Calculated properties

With PBE0-D3(BJ), we obtain for the gas-phase reaction Ti(OMe)4(AsH3) → Ti(OMe)4 + AsH3 (remark: a ligand is only loosely held) a r(Ti-As), leaving ligand, reactant geometry of 3.836 Å, an overall Wiberg-Mayer bond order between the leaving ligand and the rest of the complex of 0.02, a net charge on the dissociating ligand in the undissociated reactant from Bader analysis of 0.01 e and an electronic dissociation energy to unrelaxed fragments of 17 kJ/mol.